HfMoN2 (P-6m2); DFT-r2SCAN; DOS within ~0.4 eV of E_F 0.500 states/eV per atom
PtZn2 (Fm-3m), point defect Au_Pt, substituted fraction x = 1/8; DFT-PBE; DOS within ~0.4 eV of E_F 0.325 states/eV per atom
ordered MgS0.25Se0.75 (R3m), point defect Vac_Mg[0] (site 2 of 4), 32-atom simulation cell; DFT (LDA); average outward breathing displacement of the defect's nearest neighbours 0.083 angstrom; largest host-atom relaxation distance 0.332 angstrom
orthorhombic PbF2(010) surface, d_slab = 7.7 Å; DFT (LDA) (remark: doubtful: it includes the strain energy of another functional's geometry); surface energy σ 0.40 J m-2
antifluorite Mg2Ge(111) surface (Fm-3m), d_slab = 7.4 Å; rSCAN; EA 2.55 eV
Al2PAs (R3m), (11-20) surface, 11.8 Å film; DFT-r2SCAN (remark: doubtful: it includes the strain energy of another functional's geometry); surface energy σ 0.94 J m-2
ordered Hf0.5Ti0.5SnO4 (P3m1); DFT-r2SCAN (remark: doubtful: it includes the strain energy of another functional's geometry); formation energy per atom -2.39 eV per atom
SrCa2AsBr3 (P4/mmm); DFT-r2SCAN; calculated density 3.616 g/cm3; average nearest-neighbour interatomic distance 3.008 angstrom; lattice parameter a 6.016 angstrom; unit-cell parameter c 6.121 angstrom; average distance between Ca and its 6 nearest neighbours 3.026 angstrom; average distance between Sr and its 6 nearest neighbours 3.026 angstrom